With a fit to the RPA's screening (on r²SCAN's bands), we obtain for Ba3CaNb2O9 (P-3m1) an inverse screening length of 1.40 Å⁻¹.

Calculations on Cd5Te4Se (P3m1) with a fit to the RPA's screening (on r²SCAN's bands) yield an inverse screening length of 1.13 Å⁻¹.

With a fit to the RPA's screening (on r²SCAN's bands), we obtain for LiNdO2 (P21/c) an inverse screening length of 1.36 Å⁻¹.

With a fit to the RPA's screening (on r²SCAN's bands), we obtain for ScGa3N4 (Cm) an inverse screening length of 1.40 Å⁻¹.